Relaxed structures from a DFT study of an O vacancy near the interface of amorphous La2O3 on amorphous HfO2

They can include metastable forms and reference structures, such as a clean host or a free molecule. Learned potentials proposed many of the starting structures, and made any amorphous part.

A periodic cell (Hf40La36O133, charge +1, net moment 1 μB), relaxed in HSE06:
209
Lattice="11 0 0 0 11 0 0 0 24.8596" pbc="T T T"
La 2.014 9.231 0.053
O 4.439 6.176 0.263
Hf 9.638 7.136 0.261
O 8.273 2.164 0.358
La 1.182 4.756 0.44
O 0.562 7.478 0.701
La 7.584 10.529 0.884
O 0.811 10.887 0.918
La 4.498 1.981 1
La 7.61 4.338 1.442
O 8.936 8.556 1.433
O 0.264 2.995 1.515
O 5.98 8.576 1.515
O 9.489 5.683 1.68
O 2.904 8.583 2.031
O 5.964 0.585 2.247
O 3.922 3.635 2.441
La 4.045 5.887 2.724
O 1.494 5.643 2.885
O 6.377 5.714 2.921
La 0.853 0.689 3.052
La 0.729 7.849 3.073
La 4.641 9.71 3.209
La 7.777 7.605 3.31
O 9.601 0.271 3.541
O 8.146 3.459 3.506
La 10.577 4.157 3.58
O 3.243 0.564 3.777
La 7.545 1.214 4.019
O 9.837 7.665 4.419
O 6.909 9.508 4.369
O 1.023 9.784 4.411
O 1.004 2.558 4.526
La 3.486 2.788 4.606
O 4.163 5.084 4.988
O 4.143 8.384 5.112
O 5.782 2.327 5.266
La 6.564 4.581 5.252
La 9.841 9.969 5.55
O 7.375 6.71 5.6
O 10.082 4.273 5.821
La 2.728 10.524 6.047
O 8.334 0.75 6.191
La 2.951 6.729 6.423
La 6.294 8.635 6.485
La 9.629 6.415 6.561
O 2.752 1.906 6.747
O 0.75 7.348 6.715
La 0.35 2.488 6.804
O 0.546 10.78 7.004
O 5.169 10.584 7.187
La 6.569 1.503 7.403
O 8.716 8.634 7.462
O 6.847 3.868 7.565
O 3.027 8.768 7.768
O 1.322 4.071 8.09
O 4.002 5.594 8.106
La 3.506 3.343 8.46
La 0.742 8.911 8.451
O 9.384 6.104 8.976
O 5.974 8.155 9.07
La 4.34 9.983 9.293
O 7.597 1.711 9.543
O 4.472 1.299 9.647
La 7.869 4.324 9.563
La 8.288 8.063 9.651
La 4.2 6.677 10.034
O 2.076 10.266 10.026
La 0.564 5.036 10.112
O 1.838 7.114 10.086
O 10.136 9.424 10.213
La 9.531 0.749 10.351
O 2.613 3.643 10.591
O 9.752 3.479 10.657
La 2.085 1.251 11.031
O 5.918 4.109 11.076
La 6.063 1.816 11.395
O 7.744 6.113 11.586
O 3.966 8.575 11.591
La 1.371 8.739 11.739
O 8.322 1.247 12.229
O 0.033 1.152 12.288
O 4.425 5.881 12.334
O 10.78 7.077 12.374
O 7.751 9.618 12.354
O 3.846 1.645 12.477
O 0.957 4.683 12.536
Hf 6.401 5.2 12.777
La 3.134 3.908 12.887
La 9.759 3.168 12.957
La 8.668 7.722 13.131
O 2.082 10.739 13.21
O 7.235 3.391 13.343
Hf 4.242 7.694 13.353
O 2.231 7.484 13.597
Hf 8.057 0.008 13.721
O 6.043 0.799 13.686
O 6.237 7.217 13.675
Hf 0.73 6.188 13.888
Hf 3.913 0.372 14.1
Hf 0.456 0.491 14.243
O 9.9 9.855 14.208
O 4.406 9.416 14.444
O 5.234 4.419 14.476
O 9.595 1.442 14.617
O 1.269 2.303 14.604
O 10.582 4.568 14.765
O 7.903 5.872 14.807
O 2.379 5.043 14.935
Hf 6.307 2.544 14.966
O 4.188 2.053 15.105
O 10.287 7.24 15.053
O 7.63 9.007 15.434
O 4.461 7.052 15.492
O 7.471 0.836 15.737
Hf 6.56 7.136 15.757
O 2.654 10.873 15.879
Hf 1.115 3.715 16.002
O 8.063 3.382 16.08
Hf 4.136 4.891 16.142
Hf 9.69 8.909 16.117
Hf 9.357 5.435 16.155
O 10.982 0.035 16.276
O 5.068 0.011 16.42
Hf 3.936 9.078 16.422
Hf 9.29 1.438 16.738
O 5.456 3.067 16.883
O 2.904 3.437 16.892
O 0.378 5.667 16.903
O 8.633 7.198 17.042
Hf 6.799 10.291 17.026
Hf 3.769 1.555 17.189
O 10.682 2.914 17.19
O 5.938 5.596 17.216
O 2.214 8.371 17.205
O 5.748 8.467 17.215
O 8.799 10.426 17.443
O 3.348 6.043 17.642
Hf 1.451 10.346 17.587
O 10.843 8.932 17.771
Hf 7.109 3.69 17.895
O 1.863 1.385 18.054
O 8.759 4.9 18.071
O 7.88 1.844 18.229
O 3.493 10.325 18.244
Hf 1.427 6.595 18.305
O 1.425 4.504 19.008
Hf 4.832 6.253 18.977
O 6.239 10.33 18.969
O 10.093 1.062 19.065
O 4.63 1.697 19.131
Hf 0.576 2.63 19.179
Hf 8.888 6.526 19.216
O 8.479 8.505 19.237
Hf 9.844 10.02 19.333
O 0.917 10.356 19.583
O 6.843 6.514 19.656
O 10.864 6.948 19.659
O 4.45 4.553 19.838
O 7.036 3.447 19.892
Hf 4.465 10.8 19.937
O 2.721 6.64 20.079
O 4.776 7.955 20.063
Hf 6.679 8.633 20.137
O 9.955 3.28 20.334
Hf 8.439 1.871 20.352
Hf 5.259 2.847 20.798
Hf 2.436 4.676 20.822
O 8.492 10.774 20.783
O 1.717 2.61 20.858
O 3.149 9.656 21.132
O 10.351 9.129 21.235
O 9.072 5.87 21.274
O 5.738 9.968 21.382
O 0.649 5.195 21.506
Hf 1.226 9.956 21.482
O 4.128 1.064 21.64
O 6.714 1.684 21.635
Hf 3.61 7.659 21.823
O 7.556 7.967 21.789
Hf 10.836 7.015 21.922
O 3.723 3.498 22.033
Hf 10.137 4.027 22.302
O 6.108 4.243 22.299
O 9.096 2.188 22.424
O 1.547 8.131 22.415
Hf 7.354 5.949 22.457
Hf 8.576 9.584 22.525
O 3.003 5.854 22.557
O 1.116 0.421 22.732
O 5.382 6.697 22.659
Hf 2.457 2.042 22.84
Hf 5.012 10.735 23.096
O 9.685 8.068 23.306
O 0.645 3.101 23.389
O 8.39 4.402 23.4
Hf 7.287 2.576 23.469
Hf 4.494 4.784 23.591
O 4.128 8.845 23.618
O 10.613 5.738 23.655
O 6.711 9.461 23.807
O 9.114 10.703 23.992
O 3.405 0.612 24.126
O 6.088 0.989 24.183
O 3.072 3.438 24.4
O 7.438 6.649 24.4
La 10.492 1.433 24.625
Hf 5.702 7.754 24.601
O 5.86 3.631 24.753

A periodic cell (Hf40La36O133), relaxed in HSE06:
209
Lattice="11 0 0 0 11 0 0 0 24.8596" pbc="T T T"
La 1.974 9.202 0.062
O 4.428 6.162 0.288
Hf 9.612 7.108 0.293
O 8.263 2.168 0.371
La 1.167 4.748 0.453
O 0.523 7.466 0.77
La 7.584 10.522 0.889
O 0.725 10.84 0.869
La 4.423 1.914 1.088
O 8.854 8.517 1.432
O 0.279 2.966 1.511
La 7.527 4.346 1.49
O 5.91 8.578 1.54
O 9.471 5.614 1.664
O 2.884 8.544 2.03
O 6.019 0.561 2.249
O 4.04 3.715 2.416
La 4.043 5.947 2.767
O 1.487 5.63 2.923
La 0.822 0.714 2.98
O 6.372 5.755 2.998
O 3.287 0.78 3.187
La 0.771 7.853 3.154
La 4.579 9.747 3.185
La 7.737 7.657 3.368
O 9.559 0.215 3.494
O 8.129 3.469 3.538
La 10.557 4.141 3.579
La 7.548 1.21 4.008
O 9.813 7.746 4.415
O 6.741 9.465 4.417
O 1.124 9.871 4.394
O 1.024 2.542 4.483
La 3.492 2.766 4.52
O 4.151 5.033 5.015
O 4.026 8.317 5.072
O 5.773 2.286 5.226
La 6.514 4.564 5.305
La 9.881 10.01 5.593
O 7.368 6.702 5.692
O 10.128 4.296 5.823
La 2.708 10.459 6.141
O 8.31 0.706 6.173
La 2.824 6.54 6.5
La 5.995 8.499 6.468
La 9.646 6.458 6.554
O 0.735 7.439 6.595
O 2.845 1.923 6.698
La 0.534 2.635 6.823
O 0.599 10.781 7.042
O 5.056 10.555 7.143
La 6.531 1.404 7.383
O 6.543 3.752 7.626
O 9.128 8.668 7.577
O 1.644 4.433 7.743
O 3.022 8.724 7.794
O 4.248 5.719 8.072
La 3.695 3.428 8.367
La 0.662 8.884 8.463
O 9.345 6.04 8.935
O 6.126 8.341 8.971
La 4.352 9.89 9.334
O 7.583 1.695 9.516
La 7.784 4.338 9.539
La 8.326 8.1 9.643
O 4.415 1.258 9.689
La 0.53 4.924 10.037
O 1.671 7.102 10.046
La 3.921 6.505 10.119
O 2.053 10.242 10.051
La 9.599 0.873 10.276
O 10.161 9.472 10.314
O 2.879 4.193 10.474
O 9.614 3.533 10.705
La 2.154 1.237 10.918
O 5.935 4.073 11.121
La 6.078 1.784 11.391
O 7.731 6.108 11.608
O 3.934 8.518 11.565
La 1.284 8.767 11.756
O 8.333 1.211 12.202
O 0.066 1.204 12.267
O 4.447 5.871 12.399
O 10.743 7.066 12.388
O 7.657 9.587 12.4
O 3.827 1.692 12.48
O 0.933 4.645 12.488
La 3.135 3.934 12.839
Hf 6.41 5.182 12.8
La 9.726 3.176 12.956
La 8.636 7.718 13.14
O 2.071 10.717 13.219
O 7.236 3.364 13.371
Hf 4.237 7.701 13.354
O 2.221 7.449 13.566
O 6.021 0.794 13.682
O 6.231 7.213 13.707
Hf 8.04 10.998 13.703
Hf 0.713 6.163 13.859
Hf 3.885 0.381 14.088
Hf 0.434 0.504 14.198
O 9.885 9.851 14.174
O 4.391 9.425 14.443
O 5.234 4.396 14.498
O 9.586 1.444 14.615
O 1.279 2.275 14.634
O 10.585 4.562 14.767
O 7.903 5.858 14.824
O 2.375 5.022 14.92
Hf 6.296 2.522 14.979
O 4.185 2.028 15.129
O 10.3 7.236 15.062
O 4.447 7.054 15.502
O 7.639 8.983 15.462
O 7.468 0.81 15.734
Hf 6.552 7.122 15.772
O 2.675 10.868 15.903
Hf 1.116 3.699 16.001
O 8.063 3.354 16.092
Hf 4.123 4.882 16.141
Hf 9.703 8.915 16.106
Hf 9.367 5.436 16.168
O 10.977 10.994 16.249
Hf 3.936 9.081 16.43
O 5.08 -0.001 16.459
Hf 9.283 1.43 16.726
O 5.452 3.049 16.901
O 2.899 3.429 16.902
O 0.378 5.653 16.916
Hf 6.808 10.272 17.042
O 8.652 7.188 17.06
Hf 3.764 1.537 17.199
O 10.68 2.898 17.193
O 5.926 5.582 17.222
O 2.213 8.366 17.207
O 5.746 8.454 17.228
O 8.806 10.425 17.452
Hf 1.443 10.335 17.586
O 3.338 6.032 17.651
O 10.838 8.923 17.776
Hf 7.108 3.671 17.901
O 1.851 1.372 18.062
O 8.754 4.889 18.077
O 7.886 1.829 18.237
Hf 1.42 6.585 18.318
O 3.483 10.312 18.265
O 1.416 4.499 19.022
Hf 4.821 6.238 18.986
O 6.233 10.317 18.985
O 10.097 1.048 19.097
O 4.62 1.686 19.148
Hf 0.568 2.623 19.187
Hf 8.88 6.521 19.218
O 8.465 8.5 19.244
Hf 9.839 10.009 19.341
O 0.913 10.326 19.588
O 6.833 6.504 19.653
O 10.852 6.943 19.666
O 7.025 3.429 19.899
O 4.437 4.543 19.854
Hf 4.458 10.79 19.952
O 2.709 6.63 20.094
O 4.765 7.937 20.079
Hf 6.665 8.62 20.147
O 9.944 3.277 20.338
Hf 8.432 1.858 20.371
Hf 5.249 2.838 20.815
Hf 2.423 4.667 20.842
O 8.48 10.76 20.792
O 1.711 2.605 20.861
O 10.338 9.115 21.249
O 3.143 9.645 21.152
O 9.059 5.864 21.286
O 5.729 9.955 21.398
O 0.634 5.195 21.512
Hf 1.218 9.944 21.489
O 4.119 1.055 21.654
O 6.704 1.676 21.652
Hf 3.601 7.642 21.843
O 7.542 7.948 21.796
Hf 10.817 7.009 21.941
O 3.711 3.487 22.053
Hf 10.119 4.026 22.304
O 6.089 4.237 22.306
O 9.085 2.185 22.43
O 1.532 8.121 22.435
Hf 7.335 5.935 22.473
Hf 8.558 9.565 22.531
O 2.989 5.84 22.579
O 1.09 0.426 22.712
O 5.365 6.688 22.678
Hf 2.448 2.03 22.854
Hf 4.991 10.721 23.114
O 9.669 8.059 23.335
O 0.635 3.105 23.387
O 8.376 4.394 23.4
Hf 7.26 2.567 23.499
Hf 4.482 4.756 23.629
O 4.107 8.828 23.636
O 10.606 5.736 23.668
O 6.693 9.44 23.818
O 9.081 10.714 23.974
O 3.367 0.584 24.125
O 6.058 0.974 24.203
O 3.053 3.415 24.423
O 7.41 6.628 24.418
La 10.464 1.434 24.596
Hf 5.681 7.746 24.62
O 5.851 3.614 24.755

A periodic cell (Hf40La36O133), relaxed in HSE06:
209
Lattice="11 0 0 0 11 0 0 0 24.8596" pbc="T T T"
La 2.014 9.256 0.054
O 4.438 6.189 0.261
Hf 9.642 7.155 0.268
O 8.277 2.17 0.353
La 1.191 4.775 0.441
O 0.563 7.503 0.709
La 7.591 10.555 0.898
O 0.802 10.909 0.916
La 4.495 1.992 1.016
La 7.611 4.349 1.445
O 8.93 8.574 1.429
O 0.263 3.023 1.501
O 5.971 8.604 1.516
O 9.493 5.697 1.676
O 2.895 8.636 2.031
O 5.978 0.619 2.253
O 3.915 3.651 2.439
La 4.056 5.902 2.73
O 1.501 5.674 2.879
O 6.381 5.737 2.889
La 0.844 0.703 3.057
La 0.732 7.877 3.089
La 4.639 9.75 3.214
La 7.77 7.63 3.321
O 9.596 0.287 3.543
O 8.147 3.467 3.497
La 10.572 4.198 3.572
O 3.237 0.6 3.741
La 7.544 1.231 4.07
O 9.838 7.68 4.405
O 6.949 9.572 4.372
O 1.015 9.812 4.443
O 0.974 2.583 4.505
La 3.485 2.799 4.617
O 4.167 5.097 4.978
O 4.17 8.394 5.068
O 5.768 2.331 5.292
La 6.572 4.585 5.272
O 7.354 6.741 5.571
La 9.828 9.984 5.576
O 10.059 4.29 5.797
La 2.731 10.551 6.086
O 8.432 0.861 6.235
La 2.975 6.774 6.383
La 6.305 8.685 6.489
La 9.607 6.434 6.577
O 2.672 1.893 6.701
La 0.207 2.415 6.735
O 0.766 7.311 6.686
O 5.099 10.618 7.107
O 0.503 10.798 7.074
O 8.71 8.629 7.405
La 6.584 1.53 7.497
O 6.844 3.949 7.519
O 3.029 8.769 7.749
O 3.777 5.527 8.117
O 1.101 3.735 8.282
La 3.402 3.275 8.465
La 0.755 8.851 8.466
O 9.461 6.171 8.965
O 5.899 8.018 8.969
La 4.41 10.031 9.286
O 4.596 1.376 9.478
O 7.714 2.056 9.509
La 7.87 4.414 9.555
La 8.183 8.154 9.637
La 4.181 6.66 10.004
O 2.103 10.311 10.014
O 1.831 7.158 10.08
La 0.523 5.079 10.15
O 10.184 9.356 10.23
La 9.345 0.583 10.254
O 2.59 3.563 10.628
O 9.786 3.636 10.729
La 1.949 1.245 11.074
O 5.896 4.116 11.072
La 6.09 1.776 11.316
O 7.724 6.123 11.591
O 3.976 8.556 11.578
La 1.369 8.743 11.736
O 8.318 1.195 12.196
O 10.995 1.087 12.323
O 4.405 5.866 12.333
O 3.836 1.552 12.399
O 10.814 7.048 12.38
O 7.787 9.553 12.44
O 1.008 4.675 12.554
Hf 6.388 5.176 12.752
La 9.76 3.135 12.931
La 3.164 3.859 12.872
La 8.693 7.666 13.139
O 2.071 10.715 13.222
O 7.252 3.38 13.334
Hf 4.246 7.679 13.335
O 2.241 7.495 13.613
O 6.054 0.79 13.675
O 6.235 7.188 13.684
Hf 8.061 10.989 13.723
Hf 0.763 6.17 13.896
Hf 3.923 0.349 14.059
Hf 0.446 0.456 14.26
O 9.925 9.828 14.257
O 4.42 9.402 14.44
O 5.246 4.402 14.476
O 9.587 1.419 14.628
O 1.28 2.278 14.59
O 10.591 4.544 14.761
O 7.913 5.864 14.845
Hf 6.316 2.525 14.942
O 2.396 5.022 14.935
O 4.187 2.031 15.067
O 10.304 7.209 15.068
O 4.459 7.036 15.496
O 7.633 8.973 15.472
O 7.468 0.818 15.746
Hf 6.552 7.116 15.753
O 2.665 10.856 15.883
Hf 1.123 3.685 15.981
O 8.074 3.362 16.081
Hf 4.139 4.876 16.135
Hf 9.691 8.868 16.133
Hf 9.376 5.407 16.162
O 10.998 0.072 16.312
Hf 3.94 9.067 16.415
O 5.077 10.994 16.428
Hf 9.293 1.428 16.732
O 5.459 3.039 16.867
O 2.911 3.416 16.883
O 0.398 5.648 16.904
Hf 6.808 10.271 17.028
O 8.676 7.175 17.074
Hf 3.779 1.537 17.172
O 10.692 2.91 17.192
O 5.941 5.576 17.222
O 2.222 8.36 17.208
O 5.741 8.446 17.228
O 8.809 10.419 17.449
O 3.353 6.025 17.644
Hf 1.462 10.343 17.59
O 10.855 8.933 17.777
Hf 7.109 3.671 17.885
O 1.88 1.38 18.065
O 8.758 4.879 18.078
O 7.889 1.835 18.238
O 3.501 10.315 18.25
Hf 1.435 6.586 18.302
O 1.436 4.499 19.016
Hf 4.838 6.252 18.972
O 6.246 10.321 18.973
O 10.101 1.065 19.092
O 4.639 1.694 19.128
Hf 0.587 2.627 19.177
Hf 8.894 6.52 19.207
O 8.486 8.505 19.246
Hf 9.85 10.023 19.335
O 0.923 10.356 19.586
O 6.85 6.515 19.659
O 10.868 6.942 19.657
O 4.457 4.555 19.842
O 7.037 3.444 19.888
Hf 4.473 10.799 19.935
O 2.727 6.641 20.08
O 4.783 7.951 20.069
Hf 6.685 8.63 20.142
O 9.964 3.288 20.336
Hf 8.448 1.876 20.353
Hf 5.263 2.846 20.795
Hf 2.442 4.678 20.825
O 8.495 10.777 20.79
O 1.726 2.611 20.861
O 3.154 9.657 21.131
O 10.357 9.132 21.236
O 9.077 5.872 21.282
O 5.741 9.968 21.386
O 0.656 5.202 21.509
Hf 1.232 9.959 21.484
O 4.132 1.065 21.64
O 6.717 1.687 21.639
Hf 3.616 7.662 21.824
O 7.561 7.971 21.797
Hf 10.838 7.021 21.922
O 3.732 3.501 22.036
Hf 10.14 4.038 22.301
O 6.115 4.249 22.3
O 9.099 2.199 22.426
O 1.551 8.134 22.415
Hf 7.359 5.956 22.462
Hf 8.577 9.592 22.532
O 3.008 5.857 22.559
O 1.123 0.424 22.735
O 5.387 6.704 22.663
Hf 2.462 2.048 22.842
Hf 5.018 10.743 23.099
O 9.691 8.078 23.308
O 0.652 3.109 23.383
O 8.395 4.411 23.406
Hf 7.287 2.585 23.47
Hf 4.5 4.791 23.594
O 4.133 8.854 23.62
O 10.619 5.751 23.657
O 6.717 9.474 23.811
O 9.118 10.714 23.995
O 3.408 0.618 24.129
O 6.088 1 24.187
O 3.075 3.447 24.4
O 7.441 6.661 24.402
La 10.492 1.452 24.624
Hf 5.707 7.768 24.606
O 5.861 3.64 24.755

A periodic cell (Hf40La36O133, charge -1, net moment 1 μB), relaxed in HSE06:
209
Lattice="11 0 0 0 11 0 0 0 24.8596" pbc="T T T"
La 2.003 9.23 0.059
O 4.438 6.177 0.269
Hf 9.632 7.128 0.278
O 8.28 2.163 0.354
La 1.187 4.763 0.468
O 0.549 7.485 0.731
La 7.599 10.547 0.906
O 0.747 10.86 0.883
La 4.429 1.932 1.107
O 8.902 8.549 1.421
O 0.275 2.984 1.504
La 7.565 4.339 1.469
O 5.938 8.601 1.528
O 9.483 5.654 1.666
O 2.916 8.572 2.015
O 6.03 0.602 2.252
O 3.983 3.714 2.421
La 4.063 5.951 2.745
O 1.49 5.647 2.87
O 6.383 5.76 2.906
La 0.833 0.732 3.001
La 0.76 7.869 3.111
La 4.609 9.766 3.194
O 3.297 0.79 3.263
La 7.762 7.641 3.337
O 9.579 0.264 3.529
O 8.132 3.463 3.511
La 10.551 4.171 3.582
La 7.531 1.218 4.079
O 9.847 7.719 4.395
O 6.894 9.562 4.356
O 1.123 9.854 4.37
O 0.985 2.569 4.495
La 3.478 2.812 4.569
O 4.146 5.088 4.983
O 4.13 8.393 5.054
O 5.738 2.321 5.278
La 6.557 4.581 5.298
O 7.359 6.744 5.582
La 9.87 9.995 5.568
O 10.052 4.284 5.793
La 2.745 10.512 6.12
O 8.377 0.784 6.225
La 2.969 6.75 6.416
La 6.327 8.712 6.495
La 9.629 6.443 6.58
O 0.768 7.368 6.642
O 2.699 1.907 6.689
La 0.312 2.497 6.794
O 0.57 10.735 7.016
O 5.062 10.627 7.077
O 8.753 8.625 7.379
La 6.594 1.496 7.521
O 6.825 3.931 7.516
O 3.019 8.789 7.737
O 1.27 4.069 8.059
O 3.94 5.576 8.105
La 3.468 3.329 8.424
La 0.746 8.864 8.477
O 9.481 6.181 8.951
O 5.911 8.012 8.976
La 4.437 10.026 9.289
O 4.526 1.376 9.507
O 7.672 2.122 9.549
La 7.847 4.457 9.552
La 8.181 8.242 9.616
La 4.207 6.659 10.027
O 2.13 10.263 10.032
La 0.533 5.076 10.094
O 1.845 7.142 10.072
La 9.371 0.68 10.237
O 10.195 9.402 10.243
O 2.587 3.603 10.571
O 9.759 3.675 10.723
La 1.98 1.244 10.989
O 5.863 4.135 11.077
La 6.076 1.77 11.304
O 7.721 6.112 11.619
O 3.99 8.558 11.599
La 1.377 8.742 11.735
O 8.318 1.203 12.202
O 0.019 1.14 12.303
O 3.818 1.575 12.412
O 4.394 5.871 12.362
O 10.811 7.061 12.389
O 1.002 4.681 12.546
O 7.752 9.543 12.453
La 3.147 3.867 12.84
Hf 6.375 5.169 12.76
La 9.749 3.161 12.913
La 8.684 7.665 13.137
O 2.061 10.698 13.236
O 7.244 3.38 13.341
Hf 4.246 7.686 13.355
O 2.24 7.496 13.625
O 6.041 0.791 13.676
O 6.232 7.182 13.704
Hf 8.049 10.992 13.71
Hf 0.761 6.173 13.892
Hf 3.905 0.354 14.054
Hf 0.43 0.472 14.222
O 9.908 9.84 14.238
O 5.24 4.39 14.488
O 4.422 9.412 14.459
O 9.586 1.437 14.622
O 1.291 2.266 14.608
O 10.594 4.547 14.765
Hf 6.309 2.517 14.945
O 2.396 5.016 14.935
O 7.917 5.864 14.865
O 4.188 2.015 15.086
O 10.309 7.217 15.075
O 4.459 7.039 15.514
O 7.64 8.961 15.491
O 7.471 0.804 15.742
Hf 6.553 7.111 15.767
O 2.686 10.857 15.91
Hf 1.124 3.68 15.98
O 8.072 3.348 16.085
Hf 4.133 4.87 16.138
Hf 9.702 8.886 16.125
Hf 9.385 5.415 16.172
O 10.996 0.044 16.29
Hf 3.947 9.072 16.433
O 5.091 10.993 16.469
Hf 9.293 1.427 16.719
O 5.458 3.032 16.877
O 2.909 3.412 16.891
O 0.403 5.645 16.913
Hf 6.818 10.263 17.044
O 8.695 7.176 17.09
Hf 3.777 1.528 17.18
O 10.693 2.901 17.195
O 5.938 5.568 17.229
O 2.224 8.357 17.215
O 5.748 8.44 17.246
O 8.817 10.424 17.458
Hf 1.459 10.338 17.591
O 3.35 6.018 17.654
O 10.854 8.932 17.782
Hf 7.112 3.66 17.887
O 1.873 1.372 18.071
O 8.757 4.875 18.082
O 7.899 1.827 18.239
Hf 1.436 6.58 18.313
O 3.495 10.303 18.272
O 1.433 4.497 19.026
Hf 4.837 6.24 18.981
O 6.247 10.318 18.989
O 10.108 1.056 19.117
O 4.633 1.687 19.142
Hf 0.584 2.624 19.184
Hf 8.892 6.519 19.208
O 8.479 8.503 19.253
Hf 9.851 10.017 19.343
O 0.925 10.339 19.592
O 6.848 6.507 19.658
O 10.864 6.939 19.663
O 7.032 3.43 19.893
O 4.451 4.547 19.854
Hf 4.472 10.793 19.949
O 2.722 6.632 20.093
O 4.779 7.937 20.08
Hf 6.678 8.621 20.149
O 9.96 3.287 20.339
Hf 8.447 1.867 20.366
Hf 5.261 2.839 20.808
Hf 2.438 4.67 20.841
O 8.492 10.768 20.797
O 1.726 2.606 20.863
O 3.154 9.647 21.146
O 10.354 9.121 21.244
O 9.072 5.866 21.288
O 5.739 9.956 21.399
O 0.649 5.198 21.513
Hf 1.231 9.947 21.489
O 6.712 1.677 21.65
O 4.129 1.057 21.654
Hf 3.615 7.646 21.839
O 7.554 7.955 21.799
Hf 10.83 7.013 21.933
O 3.726 3.489 22.05
Hf 10.132 4.033 22.306
O 6.104 4.24 22.305
O 9.093 2.194 22.427
O 1.546 8.123 22.429
Hf 7.349 5.941 22.47
Hf 8.566 9.577 22.536
O 3.005 5.844 22.573
O 1.109 0.423 22.721
O 5.381 6.694 22.672
Hf 2.461 2.036 22.855
Hf 5.009 10.733 23.114
O 9.682 8.068 23.32
O 0.648 3.105 23.381
O 8.387 4.4 23.407
Hf 7.269 2.571 23.492
Hf 4.496 4.761 23.625
O 4.127 8.838 23.629
O 10.615 5.742 23.662
O 6.712 9.457 23.818
O 9.102 10.716 23.981
O 3.384 0.591 24.132
O 6.07 0.985 24.205
O 3.065 3.423 24.418
O 7.43 6.646 24.41
La 10.48 1.442 24.601
Hf 5.701 7.758 24.616
O 5.857 3.62 24.759
